Computed values

FePt4Ni3 (#139), (1 0 0) slab, 3.8 Å slab / HSEsol (remark: doubtful: it includes the strain energy of another functional's geometry) / surface energy 2.35 J m-2
BaRh2B2 (#139), (1 0 1) slab, 3.7 Å slab / HISS+SOC (remark: doubtful: it includes the strain energy of another functional's geometry) / surface energy 1.47 J m-2
Sc2ZrPd (#123), (1 1 0) slab, 11.6 Å slab / HISS (remark: doubtful: it includes the strain energy of another functional's geometry) / surface energy 1.34 J m-2
Ti8Ta (#139), (1 1 0) slab, 12.2 Å slab / r²SCAN+D3(BJ)-ATM / surface energy 2.03 J m-2
TiCoSi4 (#166), (11-20) slab, 7.2 Å slab / LDA (remark: doubtful: it includes the strain energy of another functional's geometry) / surface energy 2.02 J m-2
MoNi5 (P-62m), (10-10) surface, 15.1 Å film / PBEsol / surface energy 2.78 J m-2
Mg6Pd2Cu (P-3m1), (11-20) surface, 6.9 Å film / optB88-vdW (remark: doubtful: it includes the strain energy of another functional's geometry) / surface energy 0.90 J m-2
Au3In2Sn (#11), (0 1 0) slab, 5.8 Å slab / PBEsol / surface energy 0.67 J m-2
Y2SiSe (#141), (0 0 1) slab, 8.6 Å slab / PBEsol / surface energy 0.79 J m-2
Ir5Rh4 (#71), (0 0 1) slab, 5.7 Å slab / HSE06 (remark: doubtful: it includes the strain energy of another functional's geometry) / surface energy 3.17 J m-2
Pd3CuGa2 (#123), (1 1 0) slab, 8.9 Å slab / PBEsol / surface energy 1.13 J m-2
TiFePt2 (#139), (1 0 0) slab, 7.7 Å slab / LDA (remark: doubtful: it includes the strain energy of another functional's geometry) / surface energy 2.91 J m-2